Formula	Symmetry	Theory	D(E) averaged from about 0.4 eV below to about 0.4 eV above EF [states/eV per atom]
Al12CuAgIr2	P3m1	vdW-DF-C09	0.310
Pd2NiAg2Cu7	Pmm2	PBE	0.425